{"formula": "Li2CdSiTe4", "sg": "I-42m", "xc": "r2SCANh", "computed band gap [eV]": 2.19}
{"formula": "PbSi4C2Ge3", "sg": "Imm2", "xc": "r²SCAN", "density of states within about 0.2 eV of the Fermi level [states/eV per atom]": 0.129}
{"formula": "NaAlAsH", "sg": "P63mc", "case": "+1% uniaxial strain along [11-20]", "xc": "evGW@r2SCAN", "computed band gap [eV]": 3.39}
{"formula": "Fr6O2IBr", "sg": "P-6m2", "xc": "GGA-PBEsol", "volume [Å³/atom]": 39.9}